- ordered RaTe0.5Se0.5 [R-3m, rhombohedral]: r²SCAN with spin–orbit coupling spin-orbit splitting energy Δ0 of the valence band 0.75 eV, SOC-induced valence-band spin splitting 0.00 meV, valence-band spin-splitting coefficient α 0.00 eV Å, conduction band spin-splitting energy 0.00 meV, linear spin-splitting coefficient of the conduction band 0.00 eV Å
- ZnAu3Sc4 [R-3m, rhombohedral]: DFT (r2SCAN) wavelength at the reflectance minimum 500 nm, dip reflectivity R_dip 33 %
- In2Cs3H4 [C2/c, monoclinic]: r²SCAN+rVV10 E_f -0.21 eV atom⁻¹
- La4RhPt3 [Pmm2]: DFT (r2SCAN) La 5d electron count per atom (filled states) 2.1, La 5d-band center vs. EF (occupied states) -2.62 eV, La 4f electron count per atom (filled states) 0.2, La 4f-band center vs. EF (occupied states) -2.36 eV, Rh 4d electron count per atom (filled states) 8.4, Rh 4d-band center vs. EF (occupied states) -2.18 eV
- In2BaSb2 [P6_3/mmc, hexagonal]: r²SCAN+rVV10 ⟨V_Bader⟩(Ba) 29.4 Å³, ⟨V_Bader⟩(In) 30.1 Å³, ⟨V_Bader⟩(Sb) 43.5 Å³
- MoCdRa2O6 [Fm-3m, cubic]: DFT (r2SCAN) nearest-neighbour bond length d(Mo–O) 1.93 Å, nearest-neighbour bond length d(Cd–O) 2.30 Å, nearest-neighbour bond length d(Ra–O) 2.99 Å
- RuVNb14 [P4/mmm, tetragonal]: DFT (r2SCAN) ⟨V_Bader⟩(Nb) 17.5 Å³, ⟨V_Bader⟩(V) 14.0 Å³, ⟨V_Bader⟩(Ru) 20.7 Å³
- CeEu2Si4 [Immm]: DFT (r2SCAN) shortest Si–Si distance 2.35 Å, nearest-neighbour bond length d(Eu–Si) 3.08 Å, nearest-neighbour bond length d(Ce–Si) 3.19 Å
- ordered PdSn0.75Ge0.25 [Pm, monoclinic]: DFT (r2SCAN) D(EF) with spin-orbit interaction 0.27 per eV per atom
- ordered YMg0.5Zn0.5 [P4/mmm, tetragonal]: DFT (r2SCAN) bulk modulus B 50.6 GPa
- Pt5Pd5Fe2 [C2/m, monoclinic]: DFT (r2SCAN) stiffness coefficient c11 286 GPa, stiffness coefficient c12 186 GPa, stiffness coefficient c13 178 GPa, stiffness coefficient c22 278 GPa, stiffness coefficient c23 190 GPa, stiffness coefficient c33 278 GPa
- SbAsO4 [P2_1/c, monoclinic]: DFT (r2SCAN) As quadrupolar coupling constant CQ (absolute value) 79.4 MHz, max. NQR freq. (As) 40.2 MHz